Computed values

* Pr2Os3Rh3B4 [P6/mmm]: r²SCAN+rVV10 transport spin polarization (negative if minority spins dominate) 0.0 %, square root of the Fermi-surface average of v_F² 3.50 10⁵ m/s, lowest plasma frequency ωp along any direction 2.26 eV, product of bulk resistivity and electron mean free path 17.7 10⁻¹⁶ Ω m², best-axis resistivity scaling figure of merit ρ0 × λ 8.9 10⁻¹⁶ Ω m², resistivity times electron mean free path along the axis where the product is largest 34.8 10⁻¹⁶ Ω m²